DFT results

Within HSE06, Cd3(TeO3)2Cl2 (space group C2/m) is found to have a calculated least direct gap of 4.06 eV, a calculated band gap with spin-orbit coupling of 3.97 eV and a calculated least direct gap with spin-orbit coupling of 4.05 eV.

Ac2TcO6 (space group P21/c) was studied in HSE06, where its calculated least direct gap equals 1.39 eV.

Within HSE06, K2UCl5 (space group Pnma) is found to have a calculated least direct gap of 3.22 eV.

HgCd2O3 (space group R-3m) was studied in HSE06, where its calculated least direct gap equals 1.49 eV, its calculated band gap with spin-orbit coupling equals 1.34 eV and its calculated least direct gap with spin-orbit coupling equals 1.51 eV.

MnMo2Se4S2 (space group Cc) was studied in HSE06, where its calculated least direct gap equals 0.88 eV.

LiH3As2O7 (space group C2/m) was studied in HSE06, where its calculated least direct gap equals 5.85 eV and its calculated band gap with spin-orbit coupling equals 5.72 eV.

Within HSE06, LiPu(HF2)2F2 (space group P21/c) is found to have a calculated least direct gap of 3.85 eV.

Li4CaP2 (space group R-3m) was studied in r²SCAN, where its calculated least direct gap equals 2.48 eV.